Formula; Space group; Case; Method; Remark; ¹⁷O Fermi contact term [MHz]; ¹⁷O dipolar hyperfine coupling T (A∥ = a_iso + 2T) [MHz]; Electric quadrupole interaction constant eQV_zz/h of O-17 [MHz]; Local spin population from Voronoi analysis [electrons]
orthorhombic HfO₂ (hafnium oxide); Pca2₁, #29; Sc_Hf–Zr_Hf pair, charge 0, spin 1/2, about C1 symmetry, nucleus: O with 1 Zr at 2.02 Å, 1 Hf at 2.10 Å and 1 Sc at 2.16 Å, 2.69 Å from the atom with the most spin; PBEsol on HSE06 geometries; the electron may be partly the host's own; -3.71; -11.6; -0.50; 0.074